With DFT-r2SCAN, we obtain for Y4AlBi (F-43m) a density of states at the Fermi level with spin-orbit coupling of 0.63 per eV per atom.
Calculations on Ti4SnC2Bi (P-6m2) with DFT-r2SCAN yield a density of states at the Fermi level with spin-orbit coupling of 0.59 per eV per atom.